First-principles data

PBEsol predicts that monoclinic Sn₅GeSi₃C (space group Cm, #8) ((001)-plane biaxial strain: -3%) has a N(E) within ~0.2 eV of E_F of 0.072 states/eV per atom, an elastic strain energy of 16.36 meV atom⁻¹ and a mean biaxial stress (tension positive) of -3.633 GPa. r²SCAN predicts that tetragonal CaYTiPt₂ (space group I4̄m2, #119) has a volume per atom of 23.0 Å³ per atom.